Calculated properties

With r2SCAN, we obtain for an ordered CuInSe$_{1.5}$S$_{0.5}$(110) slab (C2) (Se-terminated, with In beneath, from the bulk band edges) a CBM depth below vacuum of 4.98 eV.
Calculations on the (011) surface of farringtonite-type Co3(PO4)2 (P21/c) (ending in O (out of PO) over Co, O, P (out of PO) and O, from the bulk band edges) with HSE06 yield a CBM depth below vacuum of 3.04 eV.
Calculations on a C$_2$PdRb$_2$(10-10) slab (P-3m1) (Rb-terminated, with PdC$_2$ beneath, from the bulk band edges) with r2SCAN yield a CBM depth below vacuum of 0.43 eV.
With HSE06, we obtain for a Ba$_3$O$_9$SrTa$_2$(0001) slab (P-3m1) (terminated by half a plane of Sr, with Ba beneath, from the bulk band edges) a CBM depth below vacuum of -1.54 eV.
With HSE06, we obtain for a BaBiClO$_2$(101) slab (Cmcm) (terminated by 0.5 Cl (out of BaBiCl), with O, BaBiCl$_{0.5}$ (out of BaBiCl) and O beneath, from the bulk band edges) a CBM depth below vacuum of 2.07 eV.
With r2SCAN, we obtain for an ordered MgSn$_{0.5}$Si$_{0.5}$P$_2$(101) slab (I-4) (terminated by half a plane of P, with Mg beneath, from the bulk band edges) a CBM depth below vacuum of 3.34 eV.
With HSE06, we obtain for an InSbSe$_3$(103) slab (Pnma) (terminated by half a plane of Se, with Se, In, Sb, Se, Sb, InSe, half a plane of Se and Se beneath, from the bulk band edges) a CBM depth below vacuum of 4.51 eV.
Calculations on an α-O$_3$SiSr(110) slab (C2/c) (terminated by half a plane of Sr, with O beneath, from the bulk band edges) with r2SCAN yield a CBM depth below vacuum of 0.77 eV.
With HSE06, we obtain for the (001) surface of Zn(N3)2 (P21/c) (ending in N over N, N (out of 3 N), N, 2 N (out of 3 N), Zn and N, from the bulk band edges) a CBM depth below vacuum of 2.98 eV.
Calculations on a Ba$_2$FInO$_3$(001) slab (P4/nmm) (F-terminated, with Ba beneath, from the bulk band edges) with HSE06 yield a CBM depth below vacuum of 0.49 eV.
With r2SCAN, we obtain for a CuF$_6$Ti(100) slab (P-1) (terminated by half a plane of Cu, with F beneath, from the bulk band edges) a CBM depth below vacuum of 6.93 eV.
Calculations on an ordered ZnSiAs$_{0.5}$P$_{1.5}$(11-1) slab (C2) (ZnSiAsP-terminated, with ZnP beneath, from the bulk band edges) with r2SCAN yield a CBM depth below vacuum of 3.97 eV.